DFT results

crystal  space group  system  theory  remark  surface energy γ [J m⁻²]
(010)-oriented columbite nickel niobate surface  -  -  r2SCAN+U  -  1.09
(510)-oriented Sn₂In₆Cd₂AsP₉ surface  C2, No. 5  -  r2SCAN+rVV10  -  0.82
(110)-oriented NaBr₂Cl surface  Pnma, No. 62  -  r2SCAN+rVV10  -  0.18
(0001)-oriented BTe surface  P6₃/mmc, No. 194  -  r2SCAN+rVV10  -  0.14
(210)-oriented TiRhSbO₆ surface  P4₂nm, No. 102  -  r²SCAN  may be polar  1.52
(21-30)-oriented Ga₂CuAgO₄ surface  P-6m2, No. 187  -  r²SCAN  -  1.09
(100)-oriented Sc₁₀O₆Se₉ surface  C2/m, No. 12  -  r2SCAN+rVV10  -  0.92
(221)-oriented pyrite-type nickel fluoride surface  -  -  r²SCAN  -  0.91
(170)-oriented MoSc₂B₅ surface  Cmcm, No. 63  -  r²SCAN  -  2.79
(100)-oriented HgCu₂SiTe₂S₂ surface  C2, No. 5  -  r²SCAN  -  0.26
(10-11)-oriented Mg₂B₂N surface  R-3m, No. 166  -  r²SCAN  -  1.03
(111)-oriented Co₃Mn surface  Fm-3m, No. 225  -  r²SCAN  -  2.38
(105)-oriented SnNb₂ZrH₆ surface  I4/mmm, No. 139  -  r²SCAN  -  0.98
(110)-oriented C15 Mg₂La surface  -  -  r²SCAN  -  0.94
RbBiSb  C2/m  (100) surface  r²SCAN  -  0.17
(110)-oriented Re₃NbTa₄ surface  P4/mmm, No. 123  -  GGA-PBEsol  -  3.23